DFT results

crystal; functional; remark; result
an adatom of Ni on free-standing monolayer 2H-MoSe2; rev-vdW-DF2; -; stable defect charge q (EF = midgap) 0.00 e
Pd on W's site in free-standing monolayer 2H-WSe2; rev-vdW-DF2; -; stable defect charge q (EF = midgap) 0.00 e
O-for-Se substitution in a freestanding 1T-phase ZrSe2 monolayer; r2SCAN+rVV10; -; stable defect charge q (EF = midgap) 0.00 e
an adatom of N on free-standing monolayer 2H-MoTe2; r2SCAN+rVV10; -; stable defect charge q (EF = midgap) 0.00 e
In on Si's site in free-standing monolayer MoSi2N4; rev-vdW-DF2; -; stable defect charge q (EF = midgap) -1 e
1T-SnSe2 (monolayer, free-standing), defect: Bi adatom; HSE06 hybrid DFT; a further charge may be stable; "stable defect charge q (EF = midgap) 1 e; highest stable charge state 1 e; stable charge state, min. 0.00 e"
a vacancy of S in free-standing monolayer 1T-PtS2; HSE06 hybrid DFT; -; "stable defect charge q (EF = midgap) 0.00 e; highest stable charge state 1 e; stable charge state, min. -1 e"
Mo-site Fe in free-standing 2H-MoS2 single layer; r2SCAN+rVV10; -; stable defect charge q (EF = midgap) 0.00 e
free-standing pentagonal PdS2 ML with Pt on one Pd site; dielectric-dependent range-separated hybrid r2SCAN; -; "stable defect charge q (EF = midgap) 0.00 e; lone stable charge state 0.00 e"
Au atom occupying the N lattice site of a freestanding h-BN single layer; rev-vdW-DF2; -; stable defect charge q (EF = midgap) 0.00 e
adatom of S on free-standing monolayer WS2 (2H) under 2% biaxial compression; r2SCAN+rVV10; -; stable defect charge q (EF = midgap) 0.00 e
Cl on Se's site in free-standing monolayer MoSSe (Janus 2H); r2SCAN+rVV10; a further charge may be stable; stable defect charge q (EF = midgap) 1 e
N-for-S substitution in a freestanding 1T-phase ZrS2 monolayer; dielectric-dependent range-separated hybrid r2SCAN; a charge is only barely stable; "stable defect charge q (EF = midgap) -1 e; highest stable charge state 2 e; stable charge state, min. -1 e"
Br_P substitutional impurity in free-standing 2D black phosphorus (phosphorene); rev-vdW-DF2; -; stable defect charge q (EF = midgap) 0.00 e
I on S's site in free-standing monolayer 1T-HfS2; rev-vdW-DF2; -; stable defect charge q (EF = midgap) 1 e
ZrNCl (β form, freestanding monolayer) with O in place of one Cl atom; rev-vdW-DF2; -; stable defect charge q (EF = midgap) -1 e
H-for-Se substitution in a freestanding 1T-phase PtSe2 monolayer; rev-vdW-DF2; -; stable defect charge q (EF = midgap) 0.00 e
free-standing GaS monolayer with Cd at the Ga site; r2SCAN+rVV10; -; stable defect charge q (EF = midgap) -1 e
V_Cl in free-standing monolayer BiOCl; rev-vdW-DF2; -; stable defect charge q (EF = midgap) 1 e
Na on In's site in free-standing monolayer InSe; rev-vdW-DF2; a further charge may be stable; stable defect charge q (EF = midgap) 0.00 e
Se_S point defect in 1L Janus WSSe (2H), free-standing; HSE06 hybrid DFT; -; "stable defect charge q (EF = midgap) 0.00 e; lone stable charge state 0.00 e"